Task: estimate the DFT-PBEsol result for Cs2LiIrBr6(11-20) (P-3m1) (11.2 Å thick).
Answer: electron affinity 3.74 eV